DFT results

compound & method & remark & result \\
\hline
single NH-for-Se substitution in freestanding 1L InSe & r2SCAN+rVV10 & a lower bound, as the guest's own compounds aren't counted; not checked against measurements & E$_{form}$ (neutral), In-rich, N from N$_2$(g) and H from H$_2$(g) -0.52 eV; E$_{form}$ (neutral), Se-rich, N from N$_2$(g) and H from H$_2$(g) 0.68 eV \\
substitutional defect Br_Se in an unsupported 2H-MoSe$_2$ sheet one monolayer thick & HSE06 hybrid DFT & not checked against measurements & formation energy in the 0 charge state from solid Br and solid Se 1.46 eV \\
Al on W's site in free-standing monolayer 2H-WS2 & HSE06 hybrid DFT & not checked against measurements & E$_f$ (q = 0, fcc Al and bcc W references) 3.28 eV \\
OH on S's site in free-standing monolayer 1T-PtS2 & HSE06 hybrid DFT & a hybrid suits the metal reservoir poorly; not checked against measurements & formation energy when neutral (from O2 gas, H2 gas and α-S) -0.35 eV \\
W_i within the layer of freestanding monolayer WSe$_2$ (2H phase) under a biaxial tensile strain of 2% & r2SCAN+rVV10 & the same atoms are lower as another defect; not checked against measurements & formation energy for charge state q = 0, with μ_W from body-centered cubic W 4.40 eV; E^f(q = 0) at the W-rich limit 4.40 eV; E^f(q = 0) at the Se-rich limit 5.98 eV \\
substitutional Br on the N site (Br_N) in freestanding monolayer h-BN & HSE06 hybrid DFT & not checked against measurements & formation energy when neutral (from solid Br and N2 gas) 5.29 eV \\
K_ad on free-standing ML GaS & HSE06 hybrid DFT & not checked against measurements & formation energy for charge state q = 0, with μ_K from body-centered cubic K -0.19 eV \\
W on S's site in free-standing monolayer 2H-MoS2 & rev-vdW-DF2 & not checked against measurements & energy to form the neutral defect with chemical potentials fixed at those of bcc W and α-S 6.44 eV \\
substitutional defect Re_Mo in an unsupported 2H-MoTe$_2$ sheet one monolayer thick & r2SCAN+rVV10 & a lower bound, as the guest's own compounds aren't counted; not checked against measurements & Mo-rich formation energy for charge state q = 0, with rhenium supplied from its hcp metal 1.50 eV; Te-rich formation energy for charge state q = 0, with rhenium supplied from its hcp metal 0.83 eV \\
Hf-substitutional Si in freestanding ML 1T-HfS$_2$ & rev-vdW-DF2 & not checked against measurements & formation energy when neutral (from diamond-structure Si and hcp Hf) 3.94 eV \\
Si on an outer site of N in free-standing monolayer MoSi2N4 & r2SCAN+rVV10 & depends on the cell's size; not checked against measurements & formation energy when neutral (from diamond-structure Si and N2 gas) 5.64 eV \\
S-substitutional Se in freestanding ML 1T-SnS$_2$ & HSE06 hybrid DFT & a lower bound, as the guest's own compounds aren't counted; not checked against measurements & formation energy of the neutral defect (Sn-rich, Se from solid Se) -0.58 eV; formation energy of the neutral defect (S-rich, Se from solid Se) 0.10 eV \\
Pt-substitutional Ir in freestanding ML 1T-PtSe$_2$ & rev-vdW-DF2 & a lower bound, as the guest's own compounds aren't counted; not checked against measurements & E$_{form}$ of the neutral defect, Pt-rich, Ir reference: fcc bulk 0.89 eV; E$_{form}$ of the neutral defect, Se-rich, Ir reference: fcc bulk 0.02 eV \\
NH on P's site in free-standing monolayer phosphorene & HSE06 hybrid DFT & not checked against measurements & formation energy when neutral (from N2 gas, H2 gas and black P) 1.05 eV; formation energy when neutral (with P from the monolayer itself and the rest from the elements) 1.06 eV \\